| Crystal | Space group | Case | Functional | Remark | net magnetic moment μ [Bohr magnetons per atom] |
|---|---|---|---|---|---|
| GdCu2O4 | I41/a, no. 88 | - | PBEsol | - | 1.12 |
| Fe2Co3Ga | P-3m1, no. 164 | +1% equibiaxial strain in (0001) | PBEsol | - | 1.60 |
| Ru2Co3PtAl6 | P4/mmm, no. 123 | - | HISS | - | 0.33 |
| iron tetrachloride (FeCl4) | I-42m, no. 121 | - | HSE06+D3(BJ) | - | 0.80 |
| PtNi7 | P-6m2 | +2.4% biaxial strain in the (0001) plane, other dimensions held | HSE06 | doubtful: the cells may be in different spin or electronic states, so their differences needn't come from the stated change | 0.78 |
| D019 WCo3 | P63/mmc, no. 194 | - | MS1 | - | 0.45 |
| Mn2CSb | P63/mmc | - | HSE06 | - | 2.02 |
| alpha-Sr2VO4 | I4/mmm, no. 139 | -1.5% equibiaxial strain in (001) | PBEsol | - | 0.12 |
| FeCo4Ga5 | P4/mmm, no. 123 | - | r2SCAN+rVV10 | - | 0.41 |
| VMoMnGe | F-43m, no. 216 | - | LDA | not the ground state | 0.00 |
| HfW2VO8 | C222, no. 21 | fixed HfTi2VO8 cell | HSE06 | - | 0.08 |
| MoZrV2Se8 | P2/m, no. 10 | at 1 gigapascals | HSE06+D3(BJ) | - | 0.28 |
| Co2NiCu3Sn2 | Pm, no. 6 | - | r²SCAN | - | 0.36 |
| FePtNi14 | Amm2, no. 38 | -2.25% equibiaxial strain in (100), other strain components zero | PBEsol | - | 0.70 |
| Cs2BaIrO4 | I-4m2, no. 119 | - | r²SCAN | not the ground state | 0.00 |
| C10H24Cu2N4O8 | P-1 | at 8 GPa | HSE12s | not the ground state | 0.04 |
| SrMnNiGe2 | C2 | - | HISS | - | 0.83 |
| MnCoSi | I4mm | on the lattice of MnCoGe | WC | - | 0.97 |
| CrAsSe | Pca21, no. 29 | moments aligned in the same direction | PBEsol | - | 1.00 |
| NaGdRuH6 | F-43m | - | PBEsol | - | 0.78 |
| Ag2FeCuBi2O8 | P-4 | - | AM05 | - | 0.23 |
| TiCoNi2 | P4/mmm, no. 123 | +2% equibiaxial strain in (001) | WC | - | 0.18 |
| LaFeAl2O6 | P4/mmm | - | LDA | not the ground state | 0.50 |
| BaPrAlO4 | Cmcm, no. 63 | - | PBEsol | - | 0.29 |